Relaxed structures from a DFT study of Si on Ga's site at the Ga core of the 90° Shockley partial in GaSb (F-43m)

They can include metastable forms and reference structures, such as a clean host or a free molecule. Learned potentials proposed many of the starting structures, and made any amorphous part.

The defect in the dipole's cell (Ga287Sb288Si, charge +1), relaxed in r2SCAN:
576
Lattice="21.2393 -21.3152 0.0118 23.7565 21.3152 -0.032 0 0 17.3492" pbc="T T T"
Sb 22.119 -18.206 0.011
Ga 24.591 -17.304 0.012
Sb 16.973 -14.637 0.011
Sb 24.485 -14.649 0.007
Ga 19.483 -13.749 0.014
Ga 26.949 -13.714 0.004
Sb 11.882 -11.099 0.022
Sb 19.444 -11.087 0.011
Sb 26.919 -11.074 0
Ga 21.953 -10.205 0.007
Sb 29.428 -7.564 -0.005
Sb 21.985 -7.545 0.009
Ga 24.492 -6.656 0.004
Ga 31.919 -6.703 0.017
Ga 9.309 -6.624 0.019
Ga 16.986 -6.649 0.001
Sb 31.967 -4.053 0.017
Sb 9.214 -3.953 0.019
Sb 17.107 -3.987 -0.003
Sb 24.61 -3.995 0.004
Ga 4.148 -3.103 0.017
Ga 19.659 -3.109 0.003
Ga 27.121 -3.098 -0.005
Sb 20.013 -0.462 0.007
Ga 1.238 0.452 0.028
Sb 22.855 3.104 -0.001
Sb 38.351 3.061 0.006
Sb 15.524 3.227 0.009
Ga 25.38 4.012 -0.002
Ga 40.846 4.019 -0.01
Ga 18.003 4.058 0.002
Sb 33.097 6.602 0.024
Sb 18.066 6.688 0.006
Sb 25.5 6.668 -0.001
Ga 28.023 7.548 0.003
Ga 35.628 7.52 -0.005
Ga 20.552 7.565 -0.003
Sb 20.575 10.211 0.002
Sb 28.064 10.212 -0.001
Ga 15.609 11.043 0.025
Ga 23.061 11.109 -0.008
Ga 30.583 11.097 0.013
Sb 23.024 13.764 -0.01
Sb 30.558 13.769 -0.004
Ga 18.055 14.571 -0.015
Ga 25.516 14.656 -0.012
Sb 25.41 17.314 -0.02
Ga 20.404 18.181 -0.017
Sb 3.787 -0.445 0.089
Ga 8.565 0.459 0.069
Ga 33.073 3.908 0.07
Sb 15.584 13.679 0.067
Ga 34.468 -3.263 0.19
Ga 14.972 0.666 0.338
Sb 34.988 -0.684 0.697
Ga 12.681 0.675 1.317
Sb 37.627 -0.659 1.919
Sb 13.226 -3.85 1.993
Sb 11.881 3.15 2.022
Sb 30.629 -11.105 2.138
Ga 13.171 -6.545 2.09
Ga 15.859 -3.047 2.143
Sb 31.103 -0.5 2.123
Ga 26.278 0.46 2.095
Ga 42.518 0.473 2.136
Ga 7.016 4.064 2.133
Ga 14.288 4.153 2.135
Ga 9.416 7.582 2.089
Sb 21.655 17.288 2.15
Ga 24.123 18.194 2.147
Sb 18.388 -18.191 2.178
Ga 20.878 -17.292 2.182
Sb 20.752 -14.64 2.177
Sb 28.186 -14.617 2.153
Ga 15.657 -13.795 2.181
Ga 23.243 -13.753 2.174
Sb 15.651 -11.106 2.173
Sb 23.2 -11.098 2.172
Ga 33.127 -10.29 2.158
Ga 10.623 -10.166 2.194
Ga 18.176 -10.208 2.182
Ga 25.689 -10.201 2.172
Sb 33.115 -7.664 2.164
Sb 25.715 -7.55 2.171
Sb 10.636 -7.467 2.183
Sb 18.212 -7.534 2.189
Ga 20.74 -6.658 2.18
Ga 28.209 -6.674 2.162
Sb 5.457 -3.969 2.193
Sb 20.865 -3.995 2.187
Sb 28.302 -4.018 2.164
Ga 38.006 -3.274 2.168
Ga 30.797 -3.157 2.188
Ga 23.392 -3.094 2.17
Ga 7.964 -3.024 2.234
Sb 23.726 -0.445 2.155
Ga 18.907 0.449 2.206
Ga 5.091 0.46 2.245
Sb 4.588 3.1 2.169
Sb 19.15 3.103 2.175
Sb 26.635 3.106 2.154
Ga 36.935 3.858 2.168
Ga 21.646 4.003 2.17
Ga 29.206 3.966 2.162
Sb 29.295 6.641 2.163
Sb 36.885 6.568 2.157
Sb 21.763 6.657 2.167
Sb 14.354 6.759 2.169
Ga 31.84 7.503 2.206
Ga 16.849 7.563 2.175
Ga 24.261 7.563 2.167
Sb 16.856 10.193 2.189
Sb 24.304 10.222 2.165
Sb 31.868 10.199 2.179
Ga 19.332 11.087 2.171
Ga 26.809 11.115 2.165
Sb 19.292 13.733 2.169
Sb 26.788 13.779 2.16
Ga 21.765 14.636 2.16
Ga 29.296 14.681 2.167
Sb 23.783 20.854 2.153
Ga 35.59 -6.818 2.276
Sb 16.415 -0.434 2.251
Sb 34.288 3.008 2.293
Sb 35.563 -4.187 2.377
Sb 7.69 -0.359 2.415
Ga 33.549 0.442 2.613
Sb 12.656 -0.383 3.852
Ga 12.071 -2.977 4.22
Sb 41.236 -0.464 4.244
Ga 29.87 0.446 4.243
Ga 38.658 0.451 4.201
Ga 10.667 4.113 4.219
Sb 10.658 6.738 4.245
Sb 22.127 -18.203 4.349
Sb 24.48 -14.654 4.342
Sb 16.97 -14.649 4.345
Ga 19.482 -13.76 4.345
Ga 26.956 -13.762 4.338
Sb 19.446 -11.099 4.344
Sb 26.907 -11.119 4.335
Ga 29.389 -10.255 4.314
Ga 14.392 -10.155 4.329
Ga 21.955 -10.214 4.341
Sb 21.988 -7.556 4.342
Sb 29.383 -7.624 4.327
Sb 14.408 -7.459 4.302
Ga 31.882 -6.852 4.332
Ga 24.491 -6.658 4.338
Sb 31.882 -4.235 4.33
Sb 24.607 -4.002 4.335
Ga 27.112 -3.109 4.33
Sb 3.764 -0.459 4.346
Sb 27.38 -0.455 4.306
Ga 1.254 0.46 4.324
Sb 15.436 3.1 4.275
Sb 22.866 3.104 4.336
Sb 38.321 3.095 4.32
Sb 8.203 3.228 4.324
Ga 17.923 3.986 4.335
Ga 25.393 4.006 4.325
Ga 40.844 4.006 4.308
Sb 18.036 6.639 4.341
Sb 25.514 6.67 4.328
Ga 20.525 7.533 4.334
Ga 35.628 7.506 4.336
Ga 13.129 7.603 4.335
Ga 28.037 7.56 4.327
Sb 13.121 10.224 4.34
Sb 20.561 10.184 4.333
Sb 28.087 10.234 4.327
Ga 23.047 11.093 4.334
Ga 30.61 11.141 4.337
Sb 23.012 13.749 4.329
Sb 30.619 13.83 4.328
Ga 18.057 14.596 4.348
Ga 25.502 14.641 4.326
Sb 25.388 17.297 4.317
Ga 20.414 18.2 4.314
Ga 24.599 -17.302 4.352
Sb 11.882 -11.107 4.355
Ga 16.956 -6.607 4.355
Ga 9.385 -6.504 4.359
Sb 39.221 -4.072 4.362
Sb 17.044 -3.935 4.365
Sb 9.411 -3.793 4.36
Ga 4.116 -3.118 4.35
Ga 19.619 -3.084 4.351
Sb 19.983 -0.438 4.429
Ga 15.141 0.43 4.388
Ga 22.535 0.455 4.362
Sb 30.433 3.061 4.359
Sb 33.091 6.592 4.407
Ga 15.622 11.032 4.366
Sb 15.606 13.658 4.407
Ga 34.291 -3.291 4.543
Ga 33.056 3.895 4.468
Ga 8.789 0.665 4.696
Sb 33.801 -0.698 5.068
Ga 11.074 0.657 5.687
Sb 31.15 -0.673 6.262
Sb 37.668 -0.506 6.433
Ga 42.5 0.457 6.42
Sb 11.823 3.143 6.361
Ga 9.425 7.579 6.432
Sb 18.362 -18.205 6.513
Ga 20.858 -17.307 6.517
Sb 20.74 -14.651 6.517
Sb 28.188 -14.611 6.519
Ga 23.235 -13.767 6.515
Ga 15.703 -13.737 6.512
Sb 15.671 -11.064 6.497
Sb 23.19 -11.111 6.513
Sb 30.632 -11.102 6.482
Ga 33.118 -10.25 6.519
Ga 10.621 -10.17 6.523
Ga 18.195 -10.194 6.509
Ga 25.68 -10.222 6.504
Sb 25.698 -7.573 6.508
Sb 33.111 -7.626 6.529
Sb 10.632 -7.473 6.523
Sb 18.227 -7.531 6.505
Ga 20.752 -6.656 6.508
Ga 28.192 -6.715 6.5
Ga 13.165 -6.552 6.492
Sb 28.254 -4.071 6.504
Sb 5.428 -4.006 6.508
Sb 20.875 -3.998 6.505
Sb 13.213 -3.86 6.477
Ga 30.743 -3.275 6.48
Ga 37.965 -3.17 6.51
Ga 7.921 -3.053 6.506
Ga 23.403 -3.1 6.505
Sb 23.744 -0.452 6.521
Ga 26.254 0.477 6.497
Sb 4.593 3.113 6.507
Sb 19.121 3.091 6.508
Sb 26.614 3.12 6.505
Ga 14.306 4.01 6.458
Ga 21.634 3.988 6.5
Ga 29.166 4.004 6.497
Ga 37.041 3.988 6.527
Ga 7.036 4.071 6.517
Sb 21.756 6.648 6.502
Sb 14.333 6.656 6.482
Sb 29.279 6.668 6.506
Sb 36.951 6.657 6.502
Ga 16.819 7.527 6.509
Ga 24.259 7.546 6.497
Ga 31.816 7.543 6.542
Sb 16.845 10.167 6.532
Sb 24.3 10.206 6.499
Sb 31.858 10.224 6.515
Ga 19.328 11.059 6.503
Ga 26.805 11.094 6.497
Sb 19.302 13.704 6.5
Sb 26.775 13.756 6.492
Ga 21.765 14.643 6.496
Ga 29.279 14.65 6.491
Sb 21.66 17.301 6.488
Ga 24.131 18.207 6.487
Sb 23.812 20.869 6.464
Ga 35.598 -6.804 6.58
Sb 35.57 -4.173 6.649
Ga 15.805 -3.004 6.555
Sb 7.333 -0.439 6.612
Ga 4.856 0.453 6.556
Ga 18.662 0.453 6.586
Sb 34.521 3.06 6.636
Sb 16.051 -0.345 6.742
Ga 35.24 0.488 6.945
Sb 11.072 -0.409 8.198
Ga 11.709 -3.001 8.547
Ga 30.136 0.448 8.544
Ga 10.677 4.1 8.535
Sb 14.438 -7.501 8.646
Sb 27.549 -0.458 8.596
Sb 41.389 -0.468 8.624
Ga 38.906 0.435 8.552
Sb 8.269 3.105 8.649
Sb 30.472 3.091 8.636
Sb 10.648 6.722 8.599
Ga 13.133 7.561 8.643
Sb 22.12 -18.207 8.687
Ga 24.594 -17.308 8.682
Sb 24.489 -14.652 8.683
Sb 16.973 -14.635 8.684
Ga 19.483 -13.748 8.687
Ga 26.955 -13.722 8.678
Sb 11.881 -11.096 8.695
Sb 19.444 -11.086 8.684
Sb 26.922 -11.081 8.676
Ga 14.401 -10.184 8.673
Ga 21.953 -10.205 8.68
Ga 29.412 -10.211 8.652
Sb 29.429 -7.566 8.67
Sb 21.984 -7.545 8.682
Ga 24.492 -6.656 8.677
Ga 31.92 -6.704 8.691
Ga 9.302 -6.623 8.691
Ga 16.98 -6.643 8.678
Sb 31.968 -4.054 8.691
Sb 39.21 -4.102 8.654
Sb 9.214 -3.957 8.691
Sb 17.099 -3.982 8.671
Sb 24.61 -3.995 8.677
Ga 4.15 -3.102 8.691
Ga 19.651 -3.106 8.679
Ga 27.121 -3.1 8.669
Sb 19.992 -0.458 8.684
Ga 8.604 0.43 8.746
Ga 1.239 0.451 8.713
Ga 22.511 0.457 8.664
Sb 22.85 3.103 8.673
Sb 38.351 3.062 8.68
Sb 15.512 3.233 8.673
Ga 33.073 3.909 8.744
Ga 25.376 4.01 8.672
Ga 40.846 4.019 8.664
Ga 17.994 4.054 8.677
Sb 33.097 6.603 8.698
Sb 18.066 6.687 8.679
Sb 25.498 6.667 8.673
Ga 28.02 7.546 8.678
Ga 35.628 7.522 8.669
Ga 20.551 7.564 8.672
Sb 13.127 10.186 8.655
Sb 20.575 10.21 8.676
Sb 28.062 10.21 8.674
Ga 15.611 11.048 8.699
Ga 23.062 11.108 8.667
Ga 30.579 11.095 8.687
Sb 15.585 13.683 8.742
Sb 23.025 13.764 8.665
Sb 30.555 13.766 8.67
Ga 18.056 14.573 8.66
Ga 25.516 14.657 8.662
Sb 25.412 17.314 8.655
Ga 20.405 18.182 8.658
Sb 3.788 -0.446 8.78
Ga 34.468 -3.264 8.864
Ga 14.944 0.677 9.035
Sb 34.988 -0.684 9.371
Ga 12.638 0.696 10.013
Sb 37.627 -0.659 10.592
Sb 13.217 -3.833 10.686
Sb 11.877 3.183 10.678
Sb 28.191 -14.629 10.831
Ga 23.243 -13.753 10.845
Sb 15.651 -11.105 10.845
Sb 23.201 -11.098 10.844
Sb 30.628 -11.1 10.818
Ga 33.127 -10.289 10.833
Ga 25.69 -10.202 10.844
Sb 33.115 -7.664 10.84
Sb 25.715 -7.551 10.844
Ga 28.21 -6.675 10.835
Ga 13.167 -6.534 10.781
Sb 28.303 -4.019 10.838
Ga 38.006 -3.273 10.843
Ga 15.856 -3.05 10.823
Ga 23.393 -3.094 10.843
Sb 31.104 -0.5 10.796
Sb 23.725 -0.445 10.826
Ga 26.277 0.459 10.768
Ga 42.513 0.473 10.813
Sb 4.591 3.098 10.844
Sb 19.147 3.101 10.848
Sb 26.635 3.105 10.827
Ga 36.935 3.858 10.842
Ga 7.025 4.045 10.782
Ga 21.645 4.001 10.846
Ga 29.207 3.966 10.835
Ga 14.291 4.164 10.8
Sb 29.295 6.641 10.837
Sb 36.885 6.568 10.831
Sb 21.762 6.656 10.842
Sb 14.356 6.768 10.84
Ga 9.414 7.589 10.764
Ga 16.853 7.566 10.848
Ga 24.26 7.562 10.842
Sb 24.304 10.222 10.84
Ga 19.333 11.088 10.845
Ga 26.809 11.116 10.839
Sb 19.292 13.733 10.844
Sb 26.788 13.779 10.835
Ga 21.766 14.636 10.835
Ga 29.297 14.682 10.84
Sb 21.654 17.288 10.825
Ga 24.122 18.194 10.821
Sb 23.775 20.852 10.831
Sb 18.388 -18.191 10.852
Ga 20.877 -17.291 10.855
Sb 20.751 -14.639 10.851
Ga 15.657 -13.795 10.854
Ga 10.623 -10.166 10.868
Ga 18.176 -10.208 10.855
Sb 10.634 -7.466 10.854
Sb 18.212 -7.534 10.861
Ga 20.741 -6.659 10.853
Sb 5.459 -3.966 10.868
Sb 20.866 -3.995 10.858
Ga 30.798 -3.158 10.862
Ga 7.967 -3.022 10.902
Sb 16.391 -0.435 10.938
Ga 18.891 0.448 10.891
Ga 5.103 0.461 10.936
Ga 31.84 7.502 10.88
Sb 16.857 10.195 10.863
Sb 31.868 10.199 10.853
Ga 35.59 -6.817 10.951
Sb 34.288 3.008 10.967
Sb 35.562 -4.187 11.052
Sb 7.716 -0.353 11.104
Ga 33.55 0.442 11.286
Sb 12.628 -0.359 12.6
Ga 12.039 -2.984 12.917
Sb 41.23 -0.465 12.919
Ga 29.871 0.446 12.916
Ga 38.654 0.45 12.876
Sb 15.441 3.107 12.94
Ga 10.659 4.127 12.855
Sb 10.659 6.748 12.924
Sb 22.127 -18.202 13.022
Ga 24.599 -17.297 13.021
Sb 16.97 -14.65 13.017
Sb 24.478 -14.651 13.016
Ga 19.481 -13.76 13.017
Ga 26.954 -13.762 13.006
Sb 11.882 -11.109 13.029
Sb 19.447 -11.099 13.016
Sb 26.906 -11.118 13.008
Ga 29.388 -10.253 12.992
Ga 14.393 -10.162 13.004
Ga 21.955 -10.215 13.014
Sb 21.99 -7.556 13.014
Sb 29.382 -7.621 13.004
Sb 14.413 -7.466 12.977
Ga 31.882 -6.851 13.008
Ga 24.492 -6.657 13.011
Ga 16.961 -6.613 13.029
Ga 9.385 -6.52 13.034
Sb 31.882 -4.235 13.006
Sb 39.219 -4.074 13.037
Sb 24.609 -4.002 13.007
Sb 17.053 -3.941 13.037
Sb 9.396 -3.808 13.035
Ga 4.114 -3.12 13.023
Ga 19.627 -3.088 13.024
Ga 27.114 -3.108 13.003
Sb 3.757 -0.461 13.02
Sb 27.382 -0.455 12.978
Ga 1.247 0.462 12.999
Ga 22.542 0.455 13.034
Sb 22.869 3.105 13.009
Sb 30.434 3.062 13.033
Sb 38.32 3.094 12.995
Sb 8.206 3.24 13.004
Ga 17.933 3.988 13.011
Ga 25.395 4.006 12.999
Ga 40.843 4.005 12.981
Sb 18.036 6.639 13.015
Sb 25.515 6.67 13.002
Ga 20.526 7.533 13.01
Ga 35.629 7.505 13.011
Ga 13.134 7.603 13.009
Ga 28.038 7.56 13.001
Sb 13.121 10.224 13.016
Sb 20.56 10.184 13.008
Sb 28.087 10.233 13.002
Ga 15.622 11.031 13.041
Ga 23.047 11.092 13.009
Ga 30.61 11.138 13.012
Sb 23.012 13.748 13.004
Sb 30.617 13.827 13.002
Ga 18.056 14.594 13.022
Ga 25.502 14.64 13
Sb 25.386 17.296 12.992
Ga 20.412 18.199 12.988
Sb 19.992 -0.442 13.101
Ga 15.147 0.447 13.09
Ga 33.056 3.895 13.142
Sb 33.091 6.591 13.081
Sb 15.605 13.657 13.082
Ga 34.291 -3.291 13.218
Ga 8.798 0.693 13.408
Sb 33.801 -0.697 13.743
Si 11.09 0.695 14.417
Sb 31.15 -0.672 14.937
Sb 11.8 3.15 15.013
Sb 13.232 -3.875 15.138
Sb 37.667 -0.507 15.108
Ga 42.494 0.456 15.093
Ga 14.331 3.982 15.139
Ga 9.423 7.579 15.113
Sb 23.804 20.868 15.136
Sb 18.361 -18.205 15.187
Ga 20.857 -17.306 15.19
Sb 20.738 -14.65 15.191
Sb 28.183 -14.601 15.192
Ga 23.233 -13.765 15.188
Ga 15.704 -13.743 15.185
Sb 15.675 -11.072 15.169
Sb 23.189 -11.109 15.187
Sb 30.632 -11.102 15.16
Ga 33.118 -10.251 15.196
Ga 10.623 -10.176 15.199
Ga 18.197 -10.198 15.183
Ga 25.678 -10.219 15.176
Sb 25.697 -7.57 15.181
Sb 33.11 -7.626 15.205
Sb 10.634 -7.479 15.199
Sb 18.232 -7.536 15.179
Ga 20.756 -6.659 15.182
Ga 28.19 -6.712 15.175
Ga 13.17 -6.57 15.168
Sb 28.253 -4.069 15.179
Sb 5.423 -4.009 15.183
Sb 20.881 -4.001 15.179
Ga 30.743 -3.274 15.155
Ga 37.964 -3.171 15.185
Ga 7.919 -3.069 15.182
Ga 23.407 -3.1 15.178
Ga 15.825 -3.01 15.228
Sb 23.752 -0.453 15.192
Ga 4.856 0.464 15.215
Ga 26.26 0.477 15.169
Sb 4.589 3.122 15.18
Sb 19.129 3.092 15.183
Sb 26.617 3.12 15.179
Ga 21.64 3.99 15.174
Ga 29.168 4.004 15.172
Ga 37.04 3.987 15.202
Ga 7.027 4.085 15.195
Sb 14.318 6.637 15.158
Sb 21.758 6.649 15.177
Sb 29.28 6.668 15.18
Sb 36.951 6.656 15.177
Ga 16.812 7.513 15.185
Ga 24.262 7.547 15.172
Ga 31.817 7.541 15.217
Sb 16.838 10.157 15.207
Sb 24.301 10.207 15.174
Sb 31.859 10.223 15.19
Ga 19.323 11.052 15.178
Ga 26.807 11.095 15.172
Sb 19.298 13.698 15.175
Sb 26.775 13.757 15.167
Ga 21.762 14.639 15.171
Ga 29.281 14.647 15.166
Sb 21.657 17.298 15.162
Ga 24.128 18.205 15.161
Ga 35.597 -6.804 15.255
Sb 35.569 -4.174 15.324
Sb 7.34 -0.447 15.283
Ga 18.689 0.452 15.26
Sb 34.52 3.06 15.311
Sb 16.084 -0.351 15.417
Ga 35.239 0.487 15.621
Sb 11.047 -0.395 16.848
Ga 11.721 -3.03 17.187
Ga 30.136 0.449 17.22
Ga 38.905 0.435 17.227
Ga 10.667 4.071 17.247
Ga 14.406 -10.197 17.344
Ga 29.411 -10.208 17.328
Sb 14.447 -7.517 17.316
Sb 39.209 -4.104 17.329
Sb 27.549 -0.457 17.272
Sb 41.389 -0.469 17.3
Ga 22.527 0.458 17.336
Sb 8.244 3.124 17.334
Sb 30.471 3.091 17.312
Sb 10.65 6.702 17.27
Ga 13.132 7.553 17.324
Sb 13.124 10.179 17.33
